Calculated properties

At the MACE-MPA-0 (machine-learned potential) level, LuSb2O4Cl (P4/mmm, #123) (+1.6% biaxial strain in the (100) plane) shows a strain energy of 3.136 meV atom⁻¹ and a ⟨σ∥⟩ (tension positive) of 2.036 GPa.